Computed values

[VASP (PBE)] AlGa3N4 (2H polytype, 10 µm layer, dopant conc. 2E+15 cm⁻³): electrical breakdown voltage = 2120 V, critical field E_c = 2.32 MV/cm, log10 of the tunneling current density at breakdown = -4.49 A/cm², field for an electron ionization rate of 10⁴ cm⁻¹ = 3.73 MV/cm
[VASP (PBE)] 1 × 10¹⁶ cm⁻³ doped, 0.5 µm thick InP layer: electrical breakdown voltage = 20.7 V, log10 of the tunneling current density at breakdown = 2.42 A/cm², e⁻ drift velocity at breakdown = 0.609 10⁷ cm/s, electric field at α_p = 10⁴ cm⁻¹ = 0.300 MV/cm